DFT results

Crystal; Symmetry; System; Theory; Calculated energy band gap [eV]
C12H12Br2Cl2AuN2; P-1; -1.2% uniaxial strain along [100]; r2SCAN+rVV10; 0.00